DFT results

HfK2O8P2 [No. 147] was studied in r2SCAN, where its formation enthalpy equals -2.84 eV/atom.
C19H12N2O2 [C2221] was studied in r2SCAN+rVV10 shifted to the HSE06 gap, where its refractive index along the a axis at 589 nm equals 1.64, its real part of the refractive index for E ∥ b at 589 nm equals 2.05 and its n (E ∥ c, λ = 589 nm) equals 2.10.
Al2Ca3Si3 [No. 63] was studied in r2SCAN, where its V/N equals 22.7 Å^3/atom.
beta-B3H12Y was studied in r2SCAN, where its elastic constant C11 equals 80.3 GPa, its elastic constant C12 equals 7.4 GPa and its elastic constant C44 equals 11.4 GPa.
Within r2SCAN, BBa2ClN2 [No. 166] is found to have an effective mass of electrons in the (001) plane of 0.45 m_0 and an electron effective mass along the c axis of 0.47 m_0.
Within r2SCAN, AlAu4Ti [No. 12] is found to have a titanium electric field gradient (Vzz) of 2.29 ×10²¹ V/m², a titanium electric field gradient (EFG) asymmetry parameter of 0.68, a Ti quadrupolar coupling constant CQ (absolute value) of 13.7 MHz, a position of the highest-frequency peak in the titanium NQR spectrum of 2.78 MHz, an aluminum electric field gradient (Vzz) of -0.96 ×10²¹ V/m² and an aluminum electric field gradient (EFG) asymmetry parameter of 0.69.
I6Li2NaNp [No. 146] was studied in r2SCAN+rVV10, where its basal-plane hole effective mass equals 18 m_0 and its hole effective mass along [001] equals 3.7 m_0.
Au6BiPd5 [No. 71] was studied in r2SCAN, where its σ_abs/V for a small spherical nanoparticle in water at λ = 400–700 nm equals 20 μm²/μm³ and its σ_abs/V for a small spherical nanoparticle in water at λ = 700–1350 nm equals 4.0 μm²/μm³.
Within r2SCAN, SmHS [P-6m2] is found to have a per-atom electron population of the occupied Sm(5d) states of 2.0, a per-atom electron population of the occupied H(1s) states of 1.1, an occupied H 1s band centre relative to the VBM of -2.70 eV, a per-atom electron population of the occupied S(3p) states of 4.7 and an occupied S 3p band centre relative to the VBM of -2.26 eV.
Within r2SCAN+U, Zn2NiAsO6 [C2/c] is found to have a ΔE to next VB (same spin) of 0.00 eV.
Ba2CaReO6 [P-1] was studied in r2SCAN, where its band gap pressure coefficient equals -5.3 meV/GPa, its calculated band-gap deformation potential dE_g/d ln V equals 0.66 eV, its calculated direct-gap volume deformation potential aV equals 0.24 eV, its logarithmic derivative of the magnetic moment with respect to volume equals 0.63 and its bulk modulus B equals 124 GPa.
Within r2SCAN shifted to the HSE06 gap, K3Li2HgF9 [P-3m1] is found to have a calculated excess of the optical onset over the energy gap of 0.12 eV, a direct absorption onset at α = 10 μm⁻¹ of 1.78 eV, a coefficient of direct absorption for 589 nm light of 27 per μm and an ideal solar cell efficiency η (thickness L = 0.5 μm, direct absorption) of 29.2 %.